DFT results

We ran PBEsol on HSE06 geometries on As incorporated on the Si sublattice complexed with a C monovacancy in 4H-SiC (P63mc, #186) (4H polytype, charge 0, spin 1/2, on the hexagonal site of Si and the quasi-cubic site of C, about Cs symmetry, nucleus: C with 4 Si at 1.87 to 1.90 Å, 1.88 Å from the atom with the most spin, mean of 2 alike) and found that its A_iso(¹³C) is 24.5 MHz, its axial component b of the carbon-13 hyperfine tensor (A∥ = a + 2b) is 3.36 MHz and its spin density integrated over the atom's Voronoi cell is 0.040 electrons. We ran transition-state theory on r2SCAN+rVV10 on the reaction Hthd → thd* + H* (by O-H scission, opening one of the surface's Si-O bonds; Hthd = 2,2,6,6-tetramethyl-3,5-heptanedione (enol)) on amorphous SiO2 with 4.1 OH per 100 Å² of surface (1.45 nm² cell, gas at 10 Pa) (remark: this method missed its lab check on sticking probabilities; one patch of a glass that a learned potential made; the product can fall back, so it assumes a further step that takes 1 s; the slab has a lower form; with estimated vibrations) and found that its common logarithm of the net per-site reaction rate in s⁻¹ at 150 °C, competition from other reactions ignored is -8.7, its common logarithm of the net per-site reaction rate in s⁻¹ at 250 °C, competition from other reactions ignored is -10.0, its common logarithm of the net per-site reaction rate in s⁻¹ at 350 °C, competition from other reactions ignored is -10.9 and its common logarithm of the net per-site reaction rate in s⁻¹ at 450 °C, competition from other reactions ignored is -11.5. When a freestanding 0.63-nm-thick (100)-oriented thin film of Mo (Im-3m, #229) (4 atomic layers, with 10.1 H atoms/nm² adsorbed in an ordered layer on the top face) is calculated with r2SCAN, the adsorption height of H relative to the highest film atom is 1.05 Å and the closest contact distance from adsorbed hydrogen to any molybdenum atom is 1.90 Å. When Sb2 on S-deficient monolayer MoS2 (freestanding, one S vacancy per 16 top S sites) (unreacted with the surface) is calculated with r2SCAN+rVV10 (remark: this method missed its lab check; the flat form isn't level), the energy of the heaped or upright form less the flat-lying form is -0.17 eV. When an O atom (bonded to 2 In and 1 Zn; 2.93 Å from the defect) at an O vacancy (charge 0; the missing O was bonded to 1 In, 1 Ga and 2 Zn; nearest metals In at 1.5 Å, Ga at 1.8 Å, Zn at 2.2 Å, Zn at 2.7 Å and Ga at 3.5 Å) in a-InGaZnO4 (cooling rate 3 K/ps) is calculated with HSE06 on r2SCAN geometries (remark: such values missed their lab check; a learned potential made the glass; includes a lasting rearrangement of the glass), the ¹⁷O quadrupole coupling C_Q (eQV_zz/h) is 5.60 MHz. We ran HSE06-D3(BJ)//r2SCAN+rVV10 on the reaction OH* + EtSH → SEt* + H2O (surface group's replacement) on hydroxylated MgO(111) with a bridging OH surface density of 13.1 per nm² (0.91 nm² cell) (remark: not checked against measurements) and found that its adsorption energy before reaction (negative if bound) is -0.52 eV. When wurtzite GaN with Sc on 50% of the cation sites, with the dopants filling whole columns along c (stress-free, Ga24Sc24N48 cell, single domain) is calculated with HSE06 (remark: not checked against measurements), the elastic stiffness C11 is 273 GPa, the elastic stiffness C12 is 145 GPa, the elastic stiffness C13 is 127 GPa, the elastic stiffness C33 is 186 GPa and the elastic stiffness C44 is 82 GPa. When an Ir interstitial defect in β-Si3N4 (net spin 2 μB at charge +1 and 1 μB at charge 0) is calculated with r2SCAN (remark: from an extrapolated curve; such barriers missed their lab check, and real ones can be far lower), the height of the crossing point above the initial-state minimum in the configuration coordinate diagram, hole capture at q = 0 is 0.23 eV. We ran LAK + Boltzmann transport with a constant mean free path on γ-MoC (P-6m2) (r2SCAN structure) (remark: the same calculation in r2SCAN missed its lab check) and found that its ordinary RH (B ∥ a, B → 0, 295 K) is 4.47 ×10⁻¹⁰ m³/C, its ordinary Hall coefficient R0 in the low-field limit (T = 295 K, H ∥ c, negative for electrons) is 6.03 ×10⁻¹⁰ m³/C and its direction-averaged ordinary low-field Hall coefficient RH at 295 K (negative for electrons) is 4.99 ×10⁻¹⁰ m³/C. We ran ωB97M-V//PBE0-D3(BJ) on gaseous Os(CO)3 and found that its electronic ground-state spin multiplicity is 1. When a substitutional fluorine impurity (F_O) in amorphous In2O3 (at an O site originally bonded to In at 2.10 Å, In at 2.18 Å, In at 2.21 Å, In at 2.22 Å) is calculated with HISS (remark: a learned potential made the glass; not checked against measurements; one site in one model), the reaction energy ΔE for V_O (charge +2) + ½F2 → filled site (charge +1) with EF at the conduction band minimum (negative if favourable) is -3.83 eV. We ran PBE0-D3(BJ) on the gas-phase reaction ZrF(NMe2)3 → Zr(NMe2)3 + F and found that its reactant Zr-F distance to the leaving group is 1.947 Å, its total Wiberg-Mayer bond order to the leaving ligand is 0.72, its relaxed bond force constant k_relaxed for the bond that dissociates is 317 N/m, its q_Bader(leaving ligand) in the reactant is -0.76 e and its non-ZPE-corrected dissociation energy to fragments in their unrelaxed geometries is 670 kJ mol⁻¹.